## AlCl3 in R-3, at 3 GPa
HSE06+D3 results
lattice constant a: 5.813 Å
lattice constant c: 16.65 Å
density: 2.727 g/cm³
mean distance to the nearest neighbour: 2.295 Å
shortest distance from Cl to its first shell of neighbours: 2.295 Å
longest distance from Cl to its first shell of neighbours: 2.297 Å
experiment: AlCl3 (hexagonal) at ambient pressure: density 2.44 g/cm³ (298 K, fused)

## Zn3BeTe4 in I-42m, -2% equibiaxial strain in (001)
r2SCAN results
lattice constant a: 5.882 Å
lattice constant c: 12.22 Å
density: 5.623 g/cm³
mean distance to the nearest neighbour: 2.517 Å
shortest distance from Te to its first shell of neighbours: 2.453 Å
longest distance from Te to its first shell of neighbours: 2.634 Å

## Zr2VFe3 in R-3m, at 16 GPa
r2SCAN results
remark: doubtful
lattice constant a: 4.931 Å
lattice constant c: 11.81 Å
density: 8.032 g/cm³
mean distance to the nearest neighbour: 2.569 Å
shortest distance from Fe to its first shell of neighbours: 2.429 Å
longest distance from Fe to its first shell of neighbours: 2.869 Å

## Si5GeSn4 in I-4m2, at 4 GPa
HSE06 results
lattice constant a: 4.113 Å
lattice constant c: 29.09 Å
density: 4.643 g/cm³
mean distance to the nearest neighbour: 2.508 Å
shortest distance from Si to its first shell of neighbours: 2.428 Å
longest distance from Si to its first shell of neighbours: 2.545 Å